formula  system  functional  remark  log10 of the forward rate constant in s⁻¹ (200 °C, per site at unit coverages)  log10 of the forward rate constant in s⁻¹ (300 °C, per site at unit coverages)  log10 of the forward rate constant in s⁻¹ (400 °C, per site at unit coverages)  log10 of the backward rate constant in s⁻¹ (300 °C, per site at unit coverages)
the reaction Ir(acac)(CO)2* + O* → Ir(CO)2* + CH3C(O)2CHC(CH3)O* on Ir(100)  acac: acetylacetonate  harmonic transition-state theory on optB88-vdW//rev-vdW-DF2  the same calculation in rev-vdW-DF2 missed its lab check on barriers; only an estimate, as no saddle converged  4.4  6.0  7.2  5.6